First-principles data

We ran ωB97X-D3(BJ) on the transition state of the gas-phase ligand exchange GeCl2(CH3)2 + Al(CH3)3 → GeCl(CH3)3 + Al(CH3)2Cl (singlet path) and found that its Ge-Cl distance (breaking bond) is 2.39 Å, its Ge-Cl Mayer bond order (breaking bond) is 0.57, its Al-C distance (breaking bond) is 2.03 Å, its Al-C Mayer bond order (breaking bond) is 0.78, its Ge-C distance (forming bond) is 2.65 Å and its Ge-C Mayer bond order (forming bond) is 0.31.